Calculated properties

[r2SCAN + T-matrix and Boltzmann transport] 4H-SiC [P63mc], H on C's site, 4H polytype, quasi-cubic (k) C site, charge +1, H relaxed off the site, no free-carrier scattering, averaged over directions (remark: this method missed its lab check on dopants that give free carriers; the defect's scattering is probably a little low): lattice thermal conductivity (LTC) with 1 × 10^17 defects/cm^3 at room temperature = 425 W/m-K, phonon thermal conductivity at room temperature and a defect density of 1 × 10¹⁸ cm⁻³ = 396 W/m-K, phonon thermal conductivity at room temperature and a defect density of 1 × 10¹⁹ cm⁻³ = 288 W/m-K, phononic thermal conductivity at room temperature with 1 × 10²⁰ defects per cubic centimeter = 123 W/m-K